* tetragonal Y5Pt2Bi [I4/mcm, no. 140]: r2SCAN number of interstitial electrons per formula unit 0.15
* rhombohedral Sc2ZrS [R3m, no. 160]: r2SCAN number of interstitial electrons per formula unit 0.07